Calculated properties

Crystal & Space group & Case & observed & Method & Remark & Result \\
\hline
AlB3N4 & P-43m & - & - & GFN1-xTB (tight binding) & - & computed band gap Eg 5.23 eV \\
Al1 Ga1 N1 P1 & Pmm2, No. 25 & - & - & MACE-MPA-0 (machine-learned potential) & - & volume per atom 15.3 Å³ per atom \\
arsenic telluride & C2/m, No. 12 & - & electron mass = 0.36 m_e (300 K) & r2SCAN+rVV10 & doubtful & CBM effective mass 0.15 m_0 \\
NbMo3Se8 & Pm & - & - & PBE+D3(BJ) & - & volume per atom 20.0 Å³ per atom \\
Na1 Nb1 Se2 & P6₃/mmc, No. 194 & (0001) biaxial strain, ε = -2.4% & - & PBEsol & - & hole effective mass (harmonic mean over directions) 0.620 m_0; E_strain 12.32 meV atom⁻¹; avg. in-plane stress (+ = tension) -4.046 GPa \\
Bi2Al2As3Cl3 & - & sheet & - & r2SCAN & doubtful & VBM depth below vacuum 5.49 eV \\
yttrium trialuminide & Fm3̄m, No. 225 & - & - & PW91 & - & volume per atom 20.3 Å³ per atom \\
MgSiO3 & Cm & - & MgSiO3 (α1): formation enthalpy = -1548.9 kJ/mol (298 K) & PW91 & doubtful: it includes the strain energy of another functional's geometry & E_form -2.47 eV/atom \\
Cd1 Mg2 Se4 Zn1 & P4mm, No. 99 & - & - & r2SCAN & doubtful & CBM effective mass 0.27 m_0 \\
Ag2 Ni1 Zn1 & P4/mmm, No. 123 & - & - & PBEsol & - & DOS near EF (about ±0.2 eV) 0.285 states/eV per atom; avg. Fermi velocity vF 6.395 10⁵ m/s; shear modulus (VRH average) 53.79 GPa; Hill Young's modulus EH 143.2 GPa; single-crystal elastic constant C11 187.6 GPa; single-crystal elastic constant C12 121.7 GPa \\
F6 Pt1 Zn1 & R3̄, No. 148 & uniaxial [112̄0] strain of +1% & - & vdW-DF-cx & doubtful & CBM effective mass 2.92 m_0 \\
TaNbN2 & P-6m2 & - & - & PBE & - & single-crystal elastic constant C33 797.7 GPa; single-crystal elastic constant C44 231.9 GPa; isotropic Poisson ratio (VRH) 0.216; aggregate compressional wave velocity VP 7.501 km s⁻¹; transverse acoustic velocity vT in polycrystalline form 4.516 km s⁻¹; Debye temperature derived from elastic moduli 669.0 K \\
scheelite-type bismuth arsenate & - & (001) biaxial strain, ε = +1% & - & PBE & - & strain along the (001) plane normal -1.057 % \\
Ag1 Cs1 O1 & I4/mmm, No. 139 & I4/mmm before relaxation & - & SevenNet-l3i5 (machine-learned potential) & - & E_form -0.78 eV/atom \\
YNbO4 & P21/c & -1.5% biaxial strain in the (100) plane & - & LDA & doubtful & hole effective mass (harmonic mean over directions) 3.613 m_0 \\
Al4 In1 N6 Y1 & Cm, No. 8 & - & - & PBEsol & doubtful & hole effective mass (harmonic mean over directions) 1.633 m_0 \\